Calculated properties

the reaction H2* → 2 H* on Ir(211) precovered with 9.1 H per nm², 1.09 nm² cell by rev-vdW-DF2 (remark: not checked against measurements) => reaction energy relative to isolated adsorbed species, without coadsorbate interactions -0.81 eV
Hf(NH₃)Cl* → Hf(NH₂)Cl* + H* on Hf/N-terminated HfN(100) by RPBE//rev-vdW-DF2 (remark: this method puts whole depositions too far uphill) => reaction energy relative to isolated adsorbed species, without coadsorbate interactions -1.61 eV
reaction AlH3(N(CH3)3)* → AlH2(N(CH3)3)* + H* on Al/Cu-terminated θ-CuAl2(101) by optB88-vdW//rev-vdW-DF2 (remark: this method puts whole depositions too far uphill; a bond is so stretched that an adsorbate may be little more than its pieces) => reaction energy relative to isolated adsorbed species, without coadsorbate interactions -0.21 eV
CH₃NH* → CH₂NH* + H* on the Al-terminated D0₂₃ ZrAl₃(110) surface by optB88-vdW//rev-vdW-DF2 (remark: not checked against measurements) => reaction energy relative to isolated adsorbed species, without coadsorbate interactions 0.91 eV
otherwise hydrogen-terminated Ge(001) 2x1 surface, reaction PHC(CH3)3* → PH2* + CH2C(CH3)2(g) (β-hydride elimination; the group's β H atom goes to the P atom that bore the alkyl) at the two atoms of one dimer (Ge-PHC(CH3)3 and Ge-H), surface supercell of 2.56 nm² by HSE06-D3(BJ)//r²SCAN+rVV10 with a CCSD(T) cluster correction (remark: not checked against measurements) => E_rxn to fully separated products 1.26 eV, reaction energy to the adsorbed products, before desorption 1.00 eV, energy cost of desorbing the gaseous product from the surface 0.25 eV
adsorbed cyclo[C(CH₂CH₃)(SiCl₂)CHCHCHCH] → adsorbed ethylcyclopentadienyl + adsorbed SiCl₂ on NiSi(010), Ni/Si-terminated, axes b < a < c by r²SCAN+rVV10//rev-vdW-DF2 (remark: not checked against measurements) => reaction energy relative to isolated adsorbed species, without coadsorbate interactions -0.53 eV
the reaction CCHC(CC)CC* → CCHCCC* + C2* on Al/Ru-terminated RuAl(110) by RPBE//rev-vdW-DF2 (remark: not checked against measurements) => reaction energy relative to isolated adsorbed species, without coadsorbate interactions 0.27 eV
the reaction cyclo[C(O)CHCHCHCHCH]* → CHCHCHCHCHCO* on Rh(100) by r²SCAN+rVV10//rev-vdW-DF2 (remark: not checked against measurements) => reaction energy relative to isolated adsorbed species, without coadsorbate interactions 0.18 eV
amorphous phase of SrTiO₃, reaction Sr-O + NH3 → Sr-NH2 + H-O of one molecule with one Sr-O bond, at one 2.5 Å bond picked as typical, with the attacked Sr bonded to 8 O, and the leaving O to 1 Ti and 4 Sr at angles of 87°, 95°, 104° and 105° to the bond by rev-vdW-DF2 on r²SCAN+rVV10 geometries (remark: the same calculation in r2SCAN+rVV10 missed its lab check on reaction energies; a learned potential made the glass; other bonds change too; the search is unsure in glasses with a metal; the attacked bond doesn't fully break) => product-state energy with the free molecule plus empty glass as the zero of energy (negative = more stable) 1.21 eV
surface reaction HCOOH* → CHOH* + O* over Ru(101̄5) at a Me-amd coverage of 2.4 per nm², 1.69 nm² cell, Me-amd: N,N'-dimethylacetamidinate by rev-vdW-DF2 (remark: not checked against measurements) => reaction energy relative to isolated adsorbed species, without coadsorbate interactions -0.76 eV
bare monoclinic ZrO2(001), etch step *OH + *OH → *O + H2O(g) (H2O forming from OH and a neighbouring OH; once the site has reacted with 2 HBr), 1.07 nm² cell by r²SCAN+rVV10 (remark: not checked against measurements; the initial surface may have a lower form; the surface is metastable, as it has a lower form) => ΔE to the separated products 1.45 eV
reaction NH₃* + I* → NH₂* + HI* on the Co/Si-terminated CoSi₂(110) surface by r²SCAN+rVV10//rev-vdW-DF2 (remark: not checked against measurements) => reaction energy relative to isolated adsorbed species, without coadsorbate interactions 1.09 eV
reaction Ni(tmeda)Cl* + Al(CH3)2Cl2* → Ni(tmeda)(CH3)Cl* + Al(CH3)Cl2* on Al-terminated Ni2Al3(10-11), tmeda: tetramethylethylenediamine by optB88-vdW//rev-vdW-DF2 (remark: this method puts whole depositions too far uphill; a bond is so stretched that an adsorbate may be little more than its pieces) => reaction energy relative to isolated adsorbed species, without coadsorbate interactions 0.07 eV
bond-breaking step SiFCH₃* → CH₃* + SiF* on the Mo/Si-terminated (110) slab of tetragonal MoSi₂ by rev-vdW-DF2 (remark: not checked against measurements) => reaction energy relative to isolated adsorbed species, without coadsorbate interactions 0.36 eV
splitting of CH₃NCH* into CH₃N* and CH* on the NiAl(100) surface with aluminum as the outermost layer by rev-vdW-DF2 (remark: not checked against measurements) => reaction energy relative to isolated adsorbed species, without coadsorbate interactions 0.00 eV
CO₂(ads) → CO(ads) + O(ads) on Al/Cu-terminated η2-CuAl(001) in the b < c < a axis setting by RPBE//rev-vdW-DF2 (remark: not checked against measurements) => reaction energy relative to isolated adsorbed species, without coadsorbate interactions 0.07 eV
surface step BHOC(CH₃)(CHC(CH₃)(O))* → BOC(CH₃)(CHC(CH₃)(O))* + H* on the Pt(111) surface by rev-vdW-DF2 (remark: not checked against measurements) => reaction energy relative to isolated adsorbed species, without coadsorbate interactions -0.62 eV
amorphous SiO₂ (low density), reaction Si-O + HCl → Si-Cl + H-O of one molecule with one Si-O bond, at a typical Si–O–Si linkage of 127°, breaking bond 1.63 Å, target Si bonded to 4 O, leaving O to 2 Si by rev-vdW-DF2 on r²SCAN+rVV10 geometries (remark: the same calculation in r2SCAN+rVV10 missed its lab check on reaction energies; the glass is a bond-switching model) => product-state energy with the free molecule plus empty glass as the zero of energy (negative = more stable) 1.27 eV
SiH₂Cl₂* dissociation to SiH₂Cl* + Cl* on the Co/Si termination of CoSi(100), Cp-precovered at 1.9 nm⁻², A = 1.56 nm² by r²SCAN+rVV10//rev-vdW-DF2 (remark: not checked against measurements; the slab's lower magnetic state isn't used) => reaction energy relative to isolated adsorbed species, without coadsorbate interactions -0.13 eV
a-Si₃N₄ surface model with 4.3 NH₂ sites and 4.3 NH sites per nm², etch step (*N)2(*NH)Si(OH) + H2O(g) → (*N)2Si(OH)2···*NH2 (H2O adding across the Si-N back bond (to *NH), with a neighbouring group of the surface as the proton's relay), Si centre, starting bond lengths Si–O 1.64 Å, Si–N 1.71, 1.79 and 1.86 Å, surface area per cell 1.16 nm² by RPBE//r²SCAN+rVV10 (remark: not checked against measurements; its edge-sharing tetrahedra may be unusually reactive; one patch of a glass that a learned potential made; one site of one small amorphous model; other bonds change too; the surface is metastable, as it has a lower form) => E(product) − E(separated reactants) -2.09 eV
surface reaction CH₃CH₂OH_ads → CH₃CHOH_ads + H_ads on Mo(110) with 1.7 × 10¹⁴ cm⁻² of preadsorbed C₆H₆, A = 1.75 nm² by rev-vdW-DF2 (remark: not checked against measurements) => reaction energy relative to isolated adsorbed species, without coadsorbate interactions -0.39 eV